Q: What does r2SCAN give for Ga2GeSe (space group I-42d)?
A: The directionally averaged linear thermal expansion coefficient αL at 100 K is 5.1 ppm/°C, the directionally averaged linear thermal expansion coefficient αL at 200 K is 8.1 ppm/°C, the directionally averaged linear thermal expansion coefficient αL at 300 K is 8.9 ppm/°C, the directionally averaged linear thermal expansion coefficient αL at 400 K is 9.2 ppm/°C, the directionally averaged linear thermal expansion coefficient αL at 500 K is 9.3 ppm/°C and the directionally averaged linear thermal expansion coefficient αL at 700 K is 9.5 ppm/°C.

Task: estimate the r2SCAN result for Zn4InGaO7 (space group P63/mmc).
Answer: low-frequency dielectric constant 10.2